First-principles data

compound & symmetry & case & theory & result \\
\hline
4H-ZnS & P63mc & - & mBJ & calculated difference between the lowest direct gap and the fundamental band gap in mBJ 0.00 eV \\
BeZnS2 & R3m, rhombohedral & - & HSE06+D3 & calculated energy band gap 3.76 eV \\
Pt5ZnSi & P4/mmm & (112) surface & r²SCAN & surface energy σ 1.63 J m-2 \\
PdTiGe & Pnma, orthorhombic & - & r²SCAN & weighted surface energy of the Wulff shape 1.73 J m-2; fractional area of the dominant set of symmetry-equivalent faces on the Wulff polyhedron 30 %; Wulff shape flatness 1.07; equilibrium crystal shape (ECS) elongation 1.06; sphericity of the equilibrium crystal shape 0.94; E_form (5 nm NP) -0.521 eV/atom \\
FeB2 & Pmmn & neutral Fe vacancy, Fe-rich & r²SCAN & energy of formation 3.86 eV \\
Sn8CrZn7Cu16Se24S8 & P1, triclinic & - & r²SCAN & shear modulus μ 25 GPa; Young's modulus 67 GPa \\
V2Bi4O11 & P21/c, monoclinic & - & r²SCAN & net magnetic moment μ 0.00 μ_B/atom \\
(210)-oriented CuIrB surface & Fdd2, orthorhombic & - & r²SCAN & E_vac − EF 5.03 eV \\